Computed values

Formula	Space group	System	Functional	Calculated band-gap energy [eV]
V2CrRuN4	P3m1	-2.4% uniaxial strain along [1-100]	DFT-PBEsol	0.0